Task: estimate the r2SCAN result for substitutional Fe (Fe$_{C}$) in C in Fd$\bar{3}$m, no. 227 (in its lowest form at each charge).
Answer: lowest principal elastic dipole moment at charge -1 and E$_F$ = E$_v$ (positive sign: defect expands the lattice) 21.0 eV, intermediate principal value of the elastic dipole tensor (positive = expansive) for charge state -1, Fermi level at the VBM 21.0 eV and largest principal value of the elastic dipole tensor in charge state -1 with the Fermi level at the VBM (positive for lattice expansion) 31.5 eV

Task: estimate the HSEsol result for Mg on In's site next to Zr on In's site in bixbyite In2O3 in Ia-3 (in its lowest form at each charge) (remark: not checked against measurements).
Answer: lowest principal value of the force dipole tensor at defect charge q = 0 (positive when it dilates the crystal) -6.3 eV, intermediate eigenvalue of the elastic dipole tensor in charge state 0 (positive for lattice expansion) -5.7 eV and maximum eigenvalue of the elastic dipole tensor P$_{ij}$ for q = 0 (positive = expansive) -5.1 eV

Q: What does HSE06 give for a P-on-Si substitution complexed with a Hf-site vacancy (P$_{Si}$–V$_{Hf}$) in HfSiO$_4$ in I4$_1$/amd, no. 141 (in its lowest form at each charge) (remark: not checked against measurements)?
A: The lowest principal elastic dipole moment at charge -3 and E$_F$ = E$_v$ (positive sign: defect expands the lattice) is 10.0 eV, the intermediate principal value of the elastic dipole tensor (positive = expansive) for charge state -3, Fermi level at the VBM is 14.4 eV and the largest principal value of the elastic dipole tensor in charge state -3 with the Fermi level at the VBM (positive for lattice expansion) is 14.5 eV.

Task: estimate the DD-r²SCAN result for a Si-on-Hf substitution complexed with a Ti-on-Hf substitution (Si$_{Hf}$–Ti$_{Hf}$) in polar orthorhombic HfO$_2$ in Pca2$_1$, no. 29 (in its lowest form at each charge) (remark: the supercell may bias an open shell's anisotropy; not checked against measurements).
Answer: lowest principal elastic dipole moment at charge -1 and E$_F$ = E$_v$ (positive sign: defect expands the lattice) -16.0 eV, intermediate principal value of the elastic dipole tensor (positive = expansive) for charge state -1, Fermi level at the VBM -10.5 eV and largest principal value of the elastic dipole tensor in charge state -1 with the Fermi level at the VBM (positive for lattice expansion) 5.0 eV

Task: estimate the HSE06 result for a C-on-O substitution complexed with a Sr-on-Zr substitution (C$_{O}$–Sr$_{Zr}$) in monoclinic ZrO$_2$ (in its lowest form at each charge) (remark: the supercell may bias an open shell's anisotropy; not checked against measurements).
Answer: lowest principal elastic dipole moment at charge -1 and E$_F$ = E$_v$ (positive sign: defect expands the lattice) 11.1 eV, intermediate principal value of the elastic dipole tensor (positive = expansive) for charge state -1, Fermi level at the VBM 22.6 eV and largest principal value of the elastic dipole tensor in charge state -1 with the Fermi level at the VBM (positive for lattice expansion) 30.7 eV

Q: What does DD-r²SCAN give for antisite As on the B sublattice complexed with a B-site vacancy (As$_{B}$–V$_{B}$) in c-BAs (in its lowest form at each charge) (remark: the spin is unsure; not checked against measurements)?
A: The lowest principal elastic dipole moment at charge +1 and E$_F$ = E$_v$ (positive sign: defect expands the lattice) is 10.2 eV, the intermediate principal value of the elastic dipole tensor (positive = expansive) for charge state +1, Fermi level at the VBM is 10.3 eV and the largest principal value of the elastic dipole tensor in charge state +1 with the Fermi level at the VBM (positive for lattice expansion) is 18.8 eV.

Q: What does DD-r²SCAN give for a B-on-C substitution complexed with a Ga-on-Si substitution (B$_{C}$–Ga$_{Si}$) in 4H-SiC in P6$_3$mc, no. 186 (in its lowest form at each charge) (remark: not checked against measurements)?
A: The lowest principal elastic dipole moment at charge -1 and E$_F$ = E$_v$ (positive sign: defect expands the lattice) is 6.5 eV, the intermediate principal value of the elastic dipole tensor (positive = expansive) for charge state -1, Fermi level at the VBM is 14.3 eV and the largest principal value of the elastic dipole tensor in charge state -1 with the Fermi level at the VBM (positive for lattice expansion) is 18.9 eV.

Task: estimate the r2SCAN result for a N-on-P substitution complexed with a Si-on-Ga substitution (N$_{P}$–Si$_{Ga}$) in zinc blende GaP (in its lowest form at each charge) (remark: the pair may not be bound; not checked against measurements).
Answer: lowest principal elastic dipole moment at charge +1 and E$_F$ = E$_v$ (positive sign: defect expands the lattice) -14.7 eV, intermediate principal value of the elastic dipole tensor (positive = expansive) for charge state +1, Fermi level at the VBM -12.9 eV and largest principal value of the elastic dipole tensor in charge state +1 with the Fermi level at the VBM (positive for lattice expansion) -12.9 eV

Task: estimate the HSE06 result for a Tc-on-Al substitution (Tc$_{Al}$) in α-Al$_2$O$_3$ in R$\bar{3}$c, no. 167 (in its lowest form at each charge) (remark: the supercell may bias an open shell's anisotropy; not checked against measurements).
Answer: lowest principal value of the force dipole tensor at defect charge q = 0 (positive when it dilates the crystal) 10.8 eV, intermediate eigenvalue of the elastic dipole tensor in charge state 0 (positive for lattice expansion) 12.4 eV and maximum eigenvalue of the elastic dipole tensor P$_{ij}$ for q = 0 (positive = expansive) 13.3 eV

Q: What does HSE06 give for Ta on Sn's site next to Zn on Sn's site in rutile SnO2 in P42/mnm (in its lowest form at each charge) (remark: not checked against measurements)?
A: The lowest principal elastic dipole moment at charge -1 and E$_F$ = E$_v$ (positive sign: defect expands the lattice) is -2.3 eV, the intermediate principal value of the elastic dipole tensor (positive = expansive) for charge state -1, Fermi level at the VBM is -1.3 eV and the largest principal value of the elastic dipole tensor in charge state -1 with the Fermi level at the VBM (positive for lattice expansion) is 1.9 eV.

Task: estimate the HSE06 result for a Be-on-Ga substitution complexed with a Ga-site vacancy (Be$_{Ga}$–V$_{Ga}$) in hexagonal GaN (in its lowest form at each charge) (remark: the pair may not be bound; not checked against measurements).
Answer: lowest principal elastic dipole moment at charge -3 and E$_F$ = E$_v$ (positive sign: defect expands the lattice) -5.5 eV, intermediate principal value of the elastic dipole tensor (positive = expansive) for charge state -3, Fermi level at the VBM -3.4 eV and largest principal value of the elastic dipole tensor in charge state -3 with the Fermi level at the VBM (positive for lattice expansion) 1.0 eV

Q: What does DD-r²SCAN give for a Ge-on-Al substitution complexed with a Ti-on-Al substitution (Ge$_{Al}$–Ti$_{Al}$) in w-AlN (in its lowest form at each charge) (remark: not checked against measurements)?
A: The lowest principal elastic dipole moment at charge -1 and E$_F$ = E$_v$ (positive sign: defect expands the lattice) is 7.1 eV, the intermediate principal value of the elastic dipole tensor (positive = expansive) for charge state -1, Fermi level at the VBM is 18.2 eV and the largest principal value of the elastic dipole tensor in charge state -1 with the Fermi level at the VBM (positive for lattice expansion) is 22.7 eV.

Task: estimate the r2SCAN result for a vacancy of Ga next to interstitial H in zinc-blende GaAs in F-43m (in its lowest form at each charge).
Answer: lowest principal elastic dipole moment at charge -2 and E$_F$ = E$_v$ (positive sign: defect expands the lattice) -5.0 eV, intermediate principal value of the elastic dipole tensor (positive = expansive) for charge state -2, Fermi level at the VBM -2.9 eV and largest principal value of the elastic dipole tensor in charge state -2 with the Fermi level at the VBM (positive for lattice expansion) -2.9 eV

Task: estimate the DD-r²SCAN result for an As-on-Si substitution complexed with a Si-site vacancy (As$_{Si}$–V$_{Si}$) in quartz (SiO$_2$) in P3$_2$21, no. 154 (in its lowest form at each charge) (remark: the supercell may bias an open shell's anisotropy; depends on the cell's size; not checked against measurements).
Answer: lowest principal value of the force dipole tensor at defect charge q = 0 (positive when it dilates the crystal) -24.1 eV, intermediate eigenvalue of the elastic dipole tensor in charge state 0 (positive for lattice expansion) 4.3 eV and maximum eigenvalue of the elastic dipole tensor P$_{ij}$ for q = 0 (positive = expansive) 12.4 eV

Task: estimate the r2SCAN result for interstitial W (W$_{i}$) in wurtzite BeO (in the lowest form on its migration path) (remark: a rival form or path lies close; the supercell may bias an open shell's anisotropy; not checked against measurements).
Answer: lowest principal elastic dipole moment at charge +2 and E$_F$ = E$_v$ (positive sign: defect expands the lattice) 24.3 eV, intermediate principal value of the elastic dipole tensor (positive = expansive) for charge state +2, Fermi level at the VBM 33.5 eV and largest principal value of the elastic dipole tensor in charge state +2 with the Fermi level at the VBM (positive for lattice expansion) 37.2 eV

Task: estimate the HSE06 result for substitutional Pd complexed with interstitial H (Pd$_{Si}$–H$_{i}$) in diamond cubic Si in Fd$\bar{3}$m, no. 227 (in its lowest form at each charge) (remark: the spin is unsure).
Answer: lowest principal elastic dipole moment at charge -1 and E$_F$ = E$_v$ (positive sign: defect expands the lattice) -10.7 eV, intermediate principal value of the elastic dipole tensor (positive = expansive) for charge state -1, Fermi level at the VBM 3.0 eV and largest principal value of the elastic dipole tensor in charge state -1 with the Fermi level at the VBM (positive for lattice expansion) 7.3 eV

Q: What does r2SCAN give for a Ca-on-Ga substitution complexed with interstitial Li (Ca$_{Ga}$–Li$_{i}$) in β-Ga$_2$O$_3$ (in its lowest form at each charge) (remark: not checked against measurements)?
A: The lowest principal value of the force dipole tensor at defect charge q = 0 (positive when it dilates the crystal) is 12.4 eV, the intermediate eigenvalue of the elastic dipole tensor in charge state 0 (positive for lattice expansion) is 21.4 eV and the maximum eigenvalue of the elastic dipole tensor P$_{ij}$ for q = 0 (positive = expansive) is 26.0 eV.

Task: estimate the r2SCAN result for a C-on-Si substitution complexed with a Mg-on-Si substitution (C$_{Si}$–Mg$_{Si}$) in β-Si$_3$N$_4$ in P6$_3$/m, no. 176 (in its lowest form at each charge) (remark: the supercell may bias an open shell's anisotropy; not checked against measurements).
Answer: lowest principal elastic dipole moment at charge -1 and E$_F$ = E$_v$ (positive sign: defect expands the lattice) -0.9 eV, intermediate principal value of the elastic dipole tensor (positive = expansive) for charge state -1, Fermi level at the VBM 2.0 eV and largest principal value of the elastic dipole tensor in charge state -1 with the Fermi level at the VBM (positive for lattice expansion) 21.4 eV

Q: What does HSE06 give for an Ag-on-Zn substitution complexed with a Na-on-Zn substitution (Ag$_{Zn}$–Na$_{Zn}$) in wurtzite ZnO in P6$_3$mc, no. 186 (in its lowest form at each charge) (remark: not checked against measurements)?
A: The lowest principal value of the force dipole tensor at defect charge q = 0 (positive when it dilates the crystal) is 9.2 eV, the intermediate eigenvalue of the elastic dipole tensor in charge state 0 (positive for lattice expansion) is 10.4 eV and the maximum eigenvalue of the elastic dipole tensor P$_{ij}$ for q = 0 (positive = expansive) is 13.5 eV.

Q: What does r2SCAN give for C on Ge's site next to a vacancy of Ge in diamond-cubic Ge in Fd-3m (in its lowest form at each charge) (remark: the spin is unsure)?
A: The lowest principal value of the force dipole tensor at defect charge q = 0 (positive when it dilates the crystal) is -24.4 eV, the intermediate eigenvalue of the elastic dipole tensor in charge state 0 (positive for lattice expansion) is -15.6 eV and the maximum eigenvalue of the elastic dipole tensor P$_{ij}$ for q = 0 (positive = expansive) is -2.1 eV.

Task: estimate the r2SCAN result for interstitial Sb (Sb$_{i}$) in c-BN (in the lowest form on its migration path) (remark: a rival form or path lies close; not checked against measurements).
Answer: lowest principal elastic dipole moment at charge -1 and E$_F$ = E$_v$ (positive sign: defect expands the lattice) 48.0 eV, intermediate principal value of the elastic dipole tensor (positive = expansive) for charge state -1, Fermi level at the VBM 68.3 eV and largest principal value of the elastic dipole tensor in charge state -1 with the Fermi level at the VBM (positive for lattice expansion) 101.5 eV

Task: estimate the r2SCAN result for interstitial Cu (Cu$_{i}$) in cubic Sc$_2$O$_3$ (in the lowest form on its migration path) (remark: a rival form or path lies close; the supercell may bias an open shell's anisotropy; not checked against measurements).
Answer: lowest principal elastic dipole moment at charge +2 and E$_F$ = E$_v$ (positive sign: defect expands the lattice) 5.6 eV, intermediate principal value of the elastic dipole tensor (positive = expansive) for charge state +2, Fermi level at the VBM 10.3 eV and largest principal value of the elastic dipole tensor in charge state +2 with the Fermi level at the VBM (positive for lattice expansion) 13.5 eV

Q: What does HSEsol give for a Sc-on-Ge substitution (Sc$_{Ge}$) in argutite (GeO$_2$) (in its lowest form at each charge) (remark: the supercell may bias an open shell's anisotropy; not checked against measurements)?
A: The lowest principal value of the force dipole tensor at defect charge q = 0 (positive when it dilates the crystal) is 12.9 eV, the intermediate eigenvalue of the elastic dipole tensor in charge state 0 (positive for lattice expansion) is 15.8 eV and the maximum eigenvalue of the elastic dipole tensor P$_{ij}$ for q = 0 (positive = expansive) is 19.8 eV.

Task: estimate the DD-r²SCAN result for Ni on Al's site in rhombohedral LaAlO3 in R-3c (in its lowest form at each charge) (remark: rough, as the host's stress is far from linear; the supercell may bias an open shell's anisotropy; not checked against measurements).
Answer: lowest principal value of the force dipole tensor at defect charge q = 0 (positive when it dilates the crystal) 0.6 eV, intermediate eigenvalue of the elastic dipole tensor in charge state 0 (positive for lattice expansion) 2.3 eV and maximum eigenvalue of the elastic dipole tensor P$_{ij}$ for q = 0 (positive = expansive) 5.5 eV

Task: estimate the HSE06 result for In on As's site in CuAu-I ordered InGaAs2 in P-4m2 (an ordered alloy, in its lowest form at each charge) (remark: the spin is unsure; not checked against measurements).
Answer: lowest principal elastic dipole moment at charge +2 and E$_F$ = E$_v$ (positive sign: defect expands the lattice) 4.0 eV, intermediate principal value of the elastic dipole tensor (positive = expansive) for charge state +2, Fermi level at the VBM 4.4 eV and largest principal value of the elastic dipole tensor in charge state +2 with the Fermi level at the VBM (positive for lattice expansion) 17.7 eV

Task: estimate the r2SCAN result for a La-on-Zr substitution complexed with a Sc-on-Hf substitution (La$_{Zr}$–Sc$_{Hf}$) in HfZrO$_4$ in Pc, no. 7 (an ordered alloy, in its lowest form at each charge) (remark: the pair may not be bound; not checked against measurements).
Answer: lowest principal elastic dipole moment at charge -2 and E$_F$ = E$_v$ (positive sign: defect expands the lattice) 13.1 eV, intermediate principal value of the elastic dipole tensor (positive = expansive) for charge state -2, Fermi level at the VBM 20.2 eV and largest principal value of the elastic dipole tensor in charge state -2 with the Fermi level at the VBM (positive for lattice expansion) 26.6 eV

Task: estimate the DD-r²SCAN result for Zr on La's site next to a vacancy of O in hexagonal La2O3 in P-3m1 (in its lowest form at each charge) (remark: not checked against measurements).
Answer: lowest principal elastic dipole moment at charge +1 and E$_F$ = E$_v$ (positive sign: defect expands the lattice) -6.8 eV, intermediate principal value of the elastic dipole tensor (positive = expansive) for charge state +1, Fermi level at the VBM -4.8 eV and largest principal value of the elastic dipole tensor in charge state +1 with the Fermi level at the VBM (positive for lattice expansion) -0.2 eV